DFT results

Task: estimate the r2SCAN+rVV10 result for TaPd₂Se₄ in Fd3̄m.
Answer: E_form -0.37 eV atom⁻¹

Q: What does r²SCAN give for GeSi₂N₄ in Cc?
A: The E_form is -0.91 eV atom⁻¹.

Q: What does r²SCAN give for Lu₂Mn₃Ru in P6₃/mmc?
A: The E_form is -0.26 eV atom⁻¹.

Q: What does r2SCAN+U give for Cs₂SrFe₁₂O₂₀ in Fm3̄?
A: The E_form is -1.71 eV atom⁻¹.

Q: What does r²SCAN give for strontium digermanide in R3̄m?
A: The E_form is -0.54 eV atom⁻¹.

Q: What does optB86b-vdW give for SbSI in P3m1?
A: The E_form is -0.29 eV atom⁻¹.
In the lab, SbSI (phase not stated) shows a formation enthalpy of -25.4 kcal/mol (vapour pressure measurement).

Task: estimate the r2SCAN+rVV10 result for AlGeBi in Pm.
Answer: E_form 0.06 eV atom⁻¹

Q: What does LAK give for Rb₄Al₄Si₁₉ in R3c?
A: The E_form is -0.06 eV atom⁻¹.

Task: estimate the r²SCAN result for In2MoO6 in P2/c.
Answer: E_form -1.94 eV atom⁻¹

Q: What does r2SCAN+rVV10 give for TiWO₅ in P1̄ (no spin)?
A: The E_form is -2.76 eV atom⁻¹.

Q: What does r2SCAN+rVV10 give for HgNiSe2 in P3 (no spin)?
A: The E_form is -0.25 eV atom⁻¹.

Task: estimate the r2SCAN+rVV10 result for LaNbV₂Se₅ in P1.
Answer: E_form -1.36 eV atom⁻¹